First-principles data

Q: What does r²SCAN + Boltzmann transport with a constant mean free path give for LaRh3 intermetallic [P6_3/mmc, No. 194] (crystal structure from r2SCAN) (remark: not checked against measurements)?
A: The relative resistivity change in a transverse magnetic field (orbital effect, averaged over three axes, B times mean free path of 100 T nm) is 5.0 %, the relative resistivity change in a transverse magnetic field (orbital effect, averaged over three axes, B times mean free path of 1000 T nm) is 81 %, the longitudinal orbital magnetoresistance Δρ/ρ at Bℓ = 100 T nm, averaged over three axes is 2.0 % and the longitudinal orbital magnetoresistance Δρ/ρ at Bℓ = 1000 T nm, averaged over three axes is 20 %.

Task: estimate the HSE06 + Boltzmann transport with a constant mean free path result for the strontium ruthenium germanide SrRu2Ge2 [I4/mmm, No. 139] (crystal structure from r2SCAN) (remark: not checked against measurements).
Answer: relative resistivity change in a transverse magnetic field (orbital effect, averaged over three axes, B times mean free path of 100 T nm) 1.0 %, relative resistivity change in a transverse magnetic field (orbital effect, averaged over three axes, B times mean free path of 1000 T nm) 36 %, longitudinal orbital magnetoresistance Δρ/ρ at Bℓ = 100 T nm, averaged over three axes 0.11 % and longitudinal orbital magnetoresistance Δρ/ρ at Bℓ = 1000 T nm, averaged over three axes 3.1 %

Task: estimate the LAK + Boltzmann transport with a constant mean free path result for Li2AuBi intermetallic [F-43m, No. 216] (crystal structure from r2SCAN) (remark: not checked against measurements; the lattice has imaginary phonons at 295 K in one or more functionals).
Answer: relative resistivity change in a transverse magnetic field (orbital effect, averaged over three axes, B times mean free path of 100 T nm) 3.8 %, relative resistivity change in a transverse magnetic field (orbital effect, averaged over three axes, B times mean free path of 1000 T nm) 110 %, longitudinal orbital magnetoresistance Δρ/ρ at Bℓ = 100 T nm, averaged over three axes 4.1 % and longitudinal orbital magnetoresistance Δρ/ρ at Bℓ = 1000 T nm, averaged over three axes 85 %

Q: What does r²SCAN + Boltzmann transport with a constant mean free path give for the barium nickel silicide BaNi2Si2 [Cmcm, No. 63] (geometry optimized at the r²SCAN level, axis convention b < a < c) (remark: not checked against measurements)?
A: The relative resistivity change in a transverse magnetic field (orbital effect, averaged over three axes, B times mean free path of 100 T nm) is 1.1 %, the relative resistivity change in a transverse magnetic field (orbital effect, averaged over three axes, B times mean free path of 1000 T nm) is 18 %, the longitudinal orbital magnetoresistance Δρ/ρ at Bℓ = 100 T nm, averaged over three axes is 0.49 % and the longitudinal orbital magnetoresistance Δρ/ρ at Bℓ = 1000 T nm, averaged over three axes is 6.7 %.

Q: What does r²SCAN+SOC + Boltzmann transport with a constant mean free path give for Nb3Rh intermetallic [Pm-3n, No. 223] (crystal structure from r2SCAN) (remark: not checked against measurements)?
A: The relative resistivity change in a transverse magnetic field (orbital effect, averaged over three axes, B times mean free path of 100 T nm) is 1.5 %, the relative resistivity change in a transverse magnetic field (orbital effect, averaged over three axes, B times mean free path of 1000 T nm) is 28 %, the longitudinal orbital magnetoresistance Δρ/ρ at Bℓ = 100 T nm, averaged over three axes is 0.76 % and the longitudinal orbital magnetoresistance Δρ/ρ at Bℓ = 1000 T nm, averaged over three axes is 7.3 %.

Q: What does LAK + Boltzmann transport with a constant mean free path give for the zirconium nickel antimonide ZrNiSb [Pnma, No. 62] (geometry optimized at the r²SCAN level, axis convention b < a < c) (remark: not checked against measurements)?
A: The relative resistivity change in a transverse magnetic field (orbital effect, averaged over three axes, B times mean free path of 100 T nm) is 1.4 %, the relative resistivity change in a transverse magnetic field (orbital effect, averaged over three axes, B times mean free path of 1000 T nm) is 41 %, the longitudinal orbital magnetoresistance Δρ/ρ at Bℓ = 100 T nm, averaged over three axes is 0.81 % and the longitudinal orbital magnetoresistance Δρ/ρ at Bℓ = 1000 T nm, averaged over three axes is 23 %.

Task: estimate the r²SCAN + Boltzmann transport with a constant mean free path result for AlB2-type CaGa2 (crystal structure from r2SCAN) (remark: not checked against measurements; the lattice has imaginary phonons at 295 K in one or more functionals).
Answer: relative resistivity change in a transverse magnetic field (orbital effect, averaged over three axes, B times mean free path of 100 T nm) 0.45 %, relative resistivity change in a transverse magnetic field (orbital effect, averaged over three axes, B times mean free path of 1000 T nm) 20 %, longitudinal orbital magnetoresistance Δρ/ρ at Bℓ = 100 T nm, averaged over three axes 0.10 % and longitudinal orbital magnetoresistance Δρ/ρ at Bℓ = 1000 T nm, averaged over three axes 5.1 %

Q: What does r²SCAN + Boltzmann transport with a constant mean free path give for zirconium silicon telluride [P4/nmm, No. 129] (crystal structure from r2SCAN) (remark: not checked against measurements; without dispersion, so weakly bound layers or chains may lie too far apart)?
A: The relative resistivity change in a transverse magnetic field (orbital effect, averaged over three axes, B times mean free path of 100 T nm) is 3.3 %, the relative resistivity change in a transverse magnetic field (orbital effect, averaged over three axes, B times mean free path of 1000 T nm) is 100 %, the longitudinal orbital magnetoresistance Δρ/ρ at Bℓ = 100 T nm, averaged over three axes is 2.7 % and the longitudinal orbital magnetoresistance Δρ/ρ at Bℓ = 1000 T nm, averaged over three axes is 59 %.

Task: estimate the r²SCAN+SOC + Boltzmann transport with a constant mean free path result for D019 WIr3 [P63/mmc] (r2SCAN structure) (remark: not checked against measurements).
Answer: relative resistivity change in a transverse magnetic field (orbital effect, averaged over three axes, B times mean free path of 100 T nm) 1.7 %, relative resistivity change in a transverse magnetic field (orbital effect, averaged over three axes, B times mean free path of 1000 T nm) 42 %, longitudinal orbital magnetoresistance Δρ/ρ at Bℓ = 100 T nm, averaged over three axes 0.21 % and longitudinal orbital magnetoresistance Δρ/ρ at Bℓ = 1000 T nm, averaged over three axes 5.2 %

Q: What does HSE06 + Boltzmann transport with a constant mean free path give for Lu6Ni2Ga intermetallic [Immm, No. 71] (r2SCAN-optimized geometry with lattice parameters a < b < c) (remark: not checked against measurements)?
A: The relative resistivity change in a transverse magnetic field (orbital effect, averaged over three axes, B times mean free path of 100 T nm) is 4.4 %, the relative resistivity change in a transverse magnetic field (orbital effect, averaged over three axes, B times mean free path of 1000 T nm) is 110 %, the longitudinal orbital magnetoresistance Δρ/ρ at Bℓ = 100 T nm, averaged over three axes is 2.2 % and the longitudinal orbital magnetoresistance Δρ/ρ at Bℓ = 1000 T nm, averaged over three axes is 34 %.

Q: What does LAK + Boltzmann transport with a constant mean free path give for bcc calcium (crystal structure from r2SCAN) (remark: not checked against measurements; the lattice has imaginary phonons at 295 K in one or more functionals)?
A: The relative resistivity change in a transverse magnetic field (orbital effect, averaged over three axes, B times mean free path of 100 T nm) is 2.8 %, the relative resistivity change in a transverse magnetic field (orbital effect, averaged over three axes, B times mean free path of 1000 T nm) is 49 %, the longitudinal orbital magnetoresistance Δρ/ρ at Bℓ = 100 T nm, averaged over three axes is 2.4 % and the longitudinal orbital magnetoresistance Δρ/ρ at Bℓ = 1000 T nm, averaged over three axes is 41 %.

Q: What does r²SCAN+SOC + Boltzmann transport with a constant mean free path give for the iridium silicide Ir3Si [I4/mcm, No. 140] (crystal structure from r2SCAN) (remark: not checked against measurements)?
A: The relative resistivity change in a transverse magnetic field (orbital effect, averaged over three axes, B times mean free path of 100 T nm) is 1.8 %, the relative resistivity change in a transverse magnetic field (orbital effect, averaged over three axes, B times mean free path of 1000 T nm) is 44 %, the longitudinal orbital magnetoresistance Δρ/ρ at Bℓ = 100 T nm, averaged over three axes is 0.66 % and the longitudinal orbital magnetoresistance Δρ/ρ at Bℓ = 1000 T nm, averaged over three axes is 16 %.

Task: estimate the r²SCAN + Boltzmann transport with a constant mean free path result for the lanthanum ruthenium boride LaRu3B2 [P6/mmm, No. 191] (crystal structure from r2SCAN) (remark: not checked against measurements).
Answer: relative resistivity change in a transverse magnetic field (orbital effect, averaged over three axes, B times mean free path of 100 T nm) 1.6 %, relative resistivity change in a transverse magnetic field (orbital effect, averaged over three axes, B times mean free path of 1000 T nm) 39 %, longitudinal orbital magnetoresistance Δρ/ρ at Bℓ = 100 T nm, averaged over three axes 0.65 % and longitudinal orbital magnetoresistance Δρ/ρ at Bℓ = 1000 T nm, averaged over three axes 12 %

Q: What does LAK + Boltzmann transport with a constant mean free path give for the titanium copper germanide TiCuGe [Pnma, No. 62] (geometry optimized at the r²SCAN level, axis convention b < a < c) (remark: not checked against measurements)?
A: The relative resistivity change in a transverse magnetic field (orbital effect, averaged over three axes, B times mean free path of 100 T nm) is 1.7 %, the relative resistivity change in a transverse magnetic field (orbital effect, averaged over three axes, B times mean free path of 1000 T nm) is 46 %, the longitudinal orbital magnetoresistance Δρ/ρ at Bℓ = 100 T nm, averaged over three axes is 1.1 % and the longitudinal orbital magnetoresistance Δρ/ρ at Bℓ = 1000 T nm, averaged over three axes is 27 %.

Task: estimate the PBEsol + Boltzmann transport with a constant mean free path result for La4C2Br5 [Immm] (r2SCAN structure, axes a < b < c) (remark: not checked against measurements; without dispersion, so weakly bound layers or chains may lie too far apart).
Answer: relative resistivity change in a transverse magnetic field (orbital effect, averaged over three axes, B times mean free path of 100 T nm) 0.97 %, relative resistivity change in a transverse magnetic field (orbital effect, averaged over three axes, B times mean free path of 1000 T nm) 52 %, longitudinal orbital magnetoresistance Δρ/ρ at Bℓ = 100 T nm, averaged over three axes 0.47 % and longitudinal orbital magnetoresistance Δρ/ρ at Bℓ = 1000 T nm, averaged over three axes 9.1 %

Q: What does HSE06 + Boltzmann transport with a constant mean free path give for LuAlSi [Cmcm] (r2SCAN structure, axes a < c < b) (remark: not checked against measurements)?
A: The relative resistivity change in a transverse magnetic field (orbital effect, averaged over three axes, B times mean free path of 100 T nm) is 1.2 %, the relative resistivity change in a transverse magnetic field (orbital effect, averaged over three axes, B times mean free path of 1000 T nm) is 37 %, the longitudinal orbital magnetoresistance Δρ/ρ at Bℓ = 100 T nm, averaged over three axes is 0.44 % and the longitudinal orbital magnetoresistance Δρ/ρ at Bℓ = 1000 T nm, averaged over three axes is 16 %.